[EAM (force field)] Ni4Ag in Immm: highest zone-centre vibration of the computed cell = 283.6 cm⁻¹